Calculated properties

Pd8Ga [No. 139]; HSE12; N(E) within ~0.2 eV of EF 0.600 states/eV per atom
ordered Mg0.2Cd0.2Zn0.6S [No. 160]; r2SCAN meta-GGA; hole effective mass (harmonic mean over directions) 0.572 m₀
AgC2N3 [No. 63]; rVV10 (remark: doubtful: it relaxed to a cell whose proportions differ from the given one's by over 8%); hole effective mass (harmonic mean over directions) 1.344 m₀
ordered CaCuSb0.75As0.25 [No. 107]; SevenNet-l3i5 (machine-learned potential); G_Hill 18.46 GPa; Young's modulus E in the Hill approximation 48.32 GPa; ω_max(Γ) of the simulation cell 191.5 cm⁻¹; mixing enthalpy with respect to P4/nmm CaCuAs and P4/nmm CaCuSb 13.53 meV atom⁻¹; Poisson's ratio (Hill) 0.309; polycrystalline longitudinal sound velocity 3.568 km/s
NaAlSe2 [No. 160]; r²SCAN-L; formation energy -1.10 eV/atom
YAu2Ga3 [No. 191]; r2SCAN meta-GGA; ρ0λ along c 13.80 10⁻¹⁶ Ω m²
KClF6 [R-3], +2.25% uniaxial strain along [11-20]; r2SCAN meta-GGA (remark: without LO-TO splitting); maximum zone-center phonon frequency (no LO-TO splitting) 574 cm⁻¹
BaMgPH [No. 186]; HSE06 hybrid DFT; atomic volume 23.0 Å^3/atom
ordered Mg1.5Cd0.5Pd3Si [No. 160]; r2SCAN meta-GGA; crystal density 7.579 g/cm³; average nearest-neighbor distance 2.563 angstrom; lattice constant a 5.446 angstrom; c-axis lattice parameter 22.52 angstrom; average distance from Mg to its 16 nearest neighbors 3.066 angstrom; average distance from Cd to its 16 nearest neighbors 3.069 angstrom
Li6AsBi [No. 187]; r2SCAN meta-GGA; electron band mass 0.29 m₀
CaAgRhH6 [F-43m]; r2SCAN meta-GGA; atomic volume 9.6 Å^3/atom
MnFeIr6Al4 [No. 12]; DFT-LDA; magnetic moment 0.70 μB/atom
CuAu-ordered CuInS2 [P-4m2]; r2SCAN meta-GGA; hole effective mass (harmonic mean over directions) 0.235 m₀ [lab value: CuInS2 (roquesite, I-42d): hole mass = 1.3 m_e (Hall effect)]
NbWMo2 [No. 123]; r2SCAN meta-GGA; bulk elastic modulus 261 GPa
Ti8Mo2CoNi [No. 139]; EAM (force field); bulk elastic modulus 134 GPa
Sc2InAl2N5 [C2/m], -1% biaxial strain in the (001) plane; r2SCAN meta-GGA; atomic volume 10.3 Å^3/atom